When the ligand transfer F* + CH3OH → OCH3* + HF, which hands OCH3 to a top Si atom (originally bonded to 3 O and 1 F) on alpha-cristobalite SiO$_2$ (101) surface bearing 4.9 F per square nanometre (surface unit cell of 1.63 nm²) is calculated with rev-vdW-DF2//r2SCAN+rVV10 (remark: r2SCAN+rVV10 missed its lab check on barriers), the forward activation barrier starting from the adsorbed reactant is 1.11 eV, the ΔE$_{TS}$ (relative to the separated reactants) is 0.77 eV, the activation energy of the reverse reaction, measured from the adsorbed products is 0.81 eV and the effective activation energy E$_a$,eff (largest uphill climb from any state to a later one, desorption included) is 1.11 eV.